{"compound": "F-43m InP host with calcium incorporated at 1.56% of the indium lattice positions (3.1×10²⁰ cm⁻³)", "system": "ordered array of neutral impurities with -43m local symmetry, at the pure host's r2SCAN+rVV10 lattice parameters", "method": "r2SCAN", "remark": "not checked against measurements", "⟨dNN⟩ around Ca [angstrom]": 2.715, "deviation of the calcium position from the ideal site [angstrom]": 0.00, "mean bond distance between the atom to be replaced and its first neighbours in the perfect host crystal [angstrom]": 2.549}